Formula  Symmetry  Functional  Remark  Energy relative to the R3 structure [meV/atom]
NaLaZr2O6  Pmn21  DFT (LDA)  doubtful: it includes the strain energy of another functional's geometry  -18.30